Simulation summary

## MgHN (Ama2)
r²SCAN results
unit-cell edge length a: 5.532 angstrom
cell length b: 4.571 angstrom
unit-cell edge length c: 4.532 angstrom

## purple plague (AuAl2) (Fm-3m), W substituting for Al, 1 in 16
r²SCAN results
unit-cell edge length a: 6.017 angstrom
average bond length at the dopant site (4 nearest neighbors): 2.603 angstrom
volume change per atom: 0.281 %

## B5N4As (Imm2, no. 44), Al incorporated on the B sublattice (Al_B) (next to 3 N), 1-in-25 replacement
PBEsol results
unit-cell edge length a: 2.740 angstrom
cell length b: 13.93 angstrom
unit-cell edge length c: 3.855 angstrom
average bond length at the dopant site (3 nearest neighbors): 1.817 angstrom
volume change per atom: 2.753 %

## BeCd3S4 (I-42m, no. 121), Br incorporated on the S sublattice (Br_S), 12.5% Br substitution
r²SCAN results
unit-cell edge length a: 5.755 angstrom
unit-cell edge length c: 11.24 angstrom
d_avg (doped site to nearest atom): 2.500 angstrom
volume change per atom: 5.448 %

## Mg3RhAg (C2/c, no. 15), Cd incorporated on the Mg sublattice (Cd_Mg) (next to 2 Ag, 9 Mg and 3 Rh), 1-in-18 replacement
r²SCAN results
unit-cell edge length a: 4.573 angstrom
cell length b: 16.38 angstrom
unit-cell edge length c: 4.588 angstrom
average bond length at the dopant site (14 nearest neighbors): 3.057 angstrom
volume change per atom: -0.094 %

## InTe (indium(II) telluride) (C2/m, no. 12)
r2SCAN+D3(BJ) results
unit-cell edge length a: 18.55 angstrom
cell length b: 4.319 angstrom
unit-cell edge length c: 11.06 angstrom

## Ga3Al2N2P3 (Cm, no. 8)
r²SCAN results
unit-cell edge length a: 18.62 angstrom
cell length b: 3.565 angstrom
unit-cell edge length c: 5.019 angstrom
mass density: 3.972 g/cc
mean NN distance: 2.076 angstrom
lattice angle β of the conventional cell: 105.5 deg

## RbMnO2 (P-1)
r²SCAN results
remark: not the ground state
unit-cell edge length a: 6.547 angstrom
cell length b: 7.737 angstrom
unit-cell edge length c: 8.485 angstrom

## In2Al5P4As3 (R3m, no. 160)
r²SCAN results
unit-cell edge length a: 4.011 angstrom
unit-cell edge length c: 69.20 angstrom

## ScMnRuSi2 (I-4m2)
r²SCAN results
unit-cell edge length a: 3.879 angstrom
unit-cell edge length c: 10.18 angstrom
mass density: 5.574 g/cc
mean NN distance: 2.485 angstrom
shortest interatomic contact: 2.344 angstrom

## Pt4SSe4Te3 (P1, no. 1), Sb incorporated on the Pt sublattice (Sb_Pt) (next to 1 S, 1 Se and 4 Te), 1-in-8 replacement
rVV10 results
unit-cell edge length a: 3.901 angstrom
cell length b: 6.769 angstrom
unit-cell edge length c: 11.69 angstrom
average bond length at the dopant site (6 nearest neighbors): 2.872 angstrom
volume change per atom: 3.609 %

## Sr2Sn3O8 (C2/m, no. 12), P incorporated on the O sublattice (P_O) (site 2 of 3), 1-in-16 replacement
r²SCAN results
unit-cell edge length a: 12.30 angstrom
cell length b: 6.547 angstrom
unit-cell edge length c: 5.424 angstrom
average bond length at the dopant site (2 nearest neighbors): 2.503 angstrom
volume change per atom: 3.621 %

## Sc4InAl3N8 (R3m, no. 160), Mg incorporated on the Sc sublattice (Mg_Sc) (site 2 of 4), 8.33% Mg substitution
r²SCAN results
unit-cell edge length a: 3.076 angstrom
unit-cell edge length c: 60.49 angstrom
average bond length at the dopant site (6 nearest neighbors): 2.240 angstrom
volume change per atom: -0.349 %

## C6NH6Br3 (P21/m)
r2SCAN+D3(BJ) results
unit-cell edge length a: 8.306 angstrom
cell length b: 6.500 angstrom
unit-cell edge length c: 8.471 angstrom
lattice angle β of the conventional cell: 106.7 deg

## La4Zn3Ga (R-3m, no. 166)
r²SCAN results
unit-cell edge length a: 5.312 angstrom
unit-cell edge length c: 26.06 angstrom
mass density: 6.425 g/cc
mean NN distance: 3.235 angstrom
shortest interatomic contact: 3.216 angstrom

## TiIr2Co3Al2 (P-4m2, no. 115)
r²SCAN results
unit-cell edge length a: 4.188 angstrom
unit-cell edge length c: 5.905 angstrom